DFT results

| formula | symmetry | method | calculated band-gap energy [eV] |
|---|---|---|---|
| monoclinic Sn2GeSSe5 | Cm | B3PW91 | 1.6 |